DFT results

| crystal | case | method | remark | result |
|---|---|---|---|---|
| hydroxylated monoclinic ZrO2(-111), with 4.5 bridging OH per nm² | reaction OH* + BuSH → SBu* + H2O (BuSH = butanethiol), 1.33 nm² cell | r2SCAN+rVV10 | - | length of the new Zr-S bond in the product 2.70 Å |
| aqueous cleavage of the Si-O bond of Si(OSi(OH)3)2F-OSi(OH)3 (a cluster model of SiO2) by F⁻ | explicit solvation by 3 further H2O, 1 mol dm⁻³ etchant, by an associative mechanism | PBE0-D3(BJ)/SMD//B3LYP-D4 | this method missed its lab check | ΔG(separated reactants → reactant complex) at 25 °C -24.7 kJ/mol; Gibbs energy of the addition intermediate at 25 °C measured from the isolated reactants 15.2 kJ/mol; relative free energy of TS2 at 25 °C (Si-O cleavage, separated reactants taken as zero) 56.5 kJ/mol; relative Gibbs energy of the post-reaction complex (25 °C, separated reactants as zero) 24.4 kJ/mol |